Calculated properties

formula  space group  system  method  remark  result  experiment
Sn3CuO4  -  P substituting for O (next to 4 Sn) in a sheet, 1 in 16  vdW-DF2  doubtful: it includes the strain energy of another functional's geometry  energy of substitution 5.34 eV  -
monoclinic Mg$_2$Cd$_2$S$_3$Se  Cm, #8  neutral magnesium-site vacancy (next to 4 S), 32-atom cell, from the pure elements  r²SCAN  -  formation enthalpy 6.26 eV  -
monoclinic Sn$_3$PtS$_5$Se$_3$  Pm, #6  nitrogen atom occupying a sulfur lattice site (site 1 of 5), 1 in 10  HSE06+D3(BJ)  doubtful: it includes the strain energy of another functional's geometry  energy of substitution 3.16 eV  -
tetragonal Ag$_4$CuIn  P4/mmm, #123  (110)-oriented surface, 8.4 Å film  MACE-MPA-0 (machine-learned potential)  -  surface formation energy 0.71 J m⁻²  -
monoclinic Hf$_4$Zr$_3$N$_8$  C2/m, #12  molybdenum atom occupying a zirconium lattice site (site 2 of 2), 1 in 6  GGA-PBEsol  -  energy of substitution 3.31 eV  -
orthorhombic ZrTi$_2$SiO$_8$  Cmmm, #65  neutral silicon-site vacancy, 48-atom cell, from the pure elements  HSE  doubtful: it includes the strain energy of another functional's geometry  formation enthalpy 15.44 eV  -
Sc2RuIr  Fm-3m  -  r2SCAN+SOC  -  volume 16.4 Å³/atom  -
L12-ordered CrPt$_3$  -  magnesium atom occupying a chromium lattice site, 1 in 8  HSE  -  maximum site-projected spin moment 3.451 μ_B  -
Pb2Sn4TeSSe4  Cmmm  -  MACE-MPA-0 (machine-learned potential)  -  formation energy -0.43 eV atom⁻¹  -
monoclinic V$_2$Se$_3$  P2$_1$/m, #11  -  PET-OMat-S (machine-learned potential)  -  lowest zone-center optical phonon frequency (negative if imaginary) 83.14 cm^-1  -
tetragonal Ba$_2$AgIn$_7$  P-4m2, #115  -  r²SCAN  -  a 4.935 Å; cell length c 12.04 Å  -
triclinic RbBr$_2$Cl  P-1, #2  iodine atom occupying a chlorine lattice site, 1 in 6  HSE  -  energy of substitution 0.44 eV  -
monoclinic Hf$_2$Se$_3$Te  C2/m, #12  neutral selenium-site vacancy (site 1 of 3), 24-atom cell, from the pure elements  rVV10  -  formation enthalpy 3.73 eV  -
rhombohedral NaNdSe$_2$  R-3m, #166  (11-20)-oriented surface, 4.2 Å film  PBEsol+SOC  -  calculated VBM–CBM gap 0.27 eV  -
tetragonal TiCoNiCu  P4mm, #99  (110)-oriented surface, 6.3 Å film  r²SCAN  -  net magnetization 0.18 Bohr magnetons per atom  -
orthorhombic Mo$_5$WAl$_8$  Amm2, #38  -  MS-PBEl  doubtful: it includes the strain energy of another functional's geometry  ΔH$_{mix}$ relative to W$_3$Al$_4$ (I4/mmm) and Mo$_3$Al$_4$ (I4/mmm) -3.771 meV atom⁻¹  -
orthorhombic Y$_3$ScGe$_8$  C222, #21  -  r²SCAN  -  calculated density 5.824 g/cc; nearest-neighbor distance averaged over all atoms 2.688 Å; a 5.533 Å; b 16.61 Å; cell length c 5.537 Å; mean interatomic distance between yttrium and its 12 nearest neighbouring atoms 3.196 Å  -
InGaNSb  Pmn21  (100) surface, 5.7 Å film  r²SCAN  -  calculated VBM–CBM gap 0.87 eV  -
monoclinic Pb$_4$Sn$_3$S$_6$Se  Cm, #8  gold atom occupying a lead lattice site (site 1 of 4), 1 in 12  TASK  -  calculated widest band gap in the vicinity of the Fermi level 1.010 eV; calculated electronic gap between occupied and empty levels 0.000 eV  -
AgAlO2  Pna21  Zr substituting for Al, 1 in 8  r²SCAN  -  a 5.496 Å; b 7.017 Å; cell length c 5.504 Å; avg. dopant–NN distance (4 neighbors) 1.967 Å; lattice volume change on a per-atom basis 4.205 %  -
Hf2CrIn  P4/mmm  neutral O interstitial, 32-atom cell, from the pure elements  rVV10  doubtful: it includes the strain energy of another functional's geometry  formation enthalpy -2.19 eV  -
rhombohedral tantalum disulfide  R-3m, #166  tin atom occupying a tantalum lattice site, 1 in 8  r2SCAN+rVV10  -  energy of substitution 3.15 eV  -
CaSc2Zn9  C2/m  Au substituting for Zn (site 2 of 3), 1 in 27  GGA-PBEsol  -  density of electronic states g(E) within roughly 0.4 eV on either side of the Fermi level 0.602 states/eV per atom  -
monoclinic strontium dialuminate  C2/c, #15  calcium atom occupying a strontium lattice site, 1 in 4  HSE  -  calculated widest band gap in the vicinity of the Fermi level 5.593 eV; calculated electronic gap between occupied and empty levels 5.593 eV  SrAl4O7 (C2/c): optical gap = 5.11 eV (powder, doped with 15% Dy3+, combustion synthesis, UV absorption)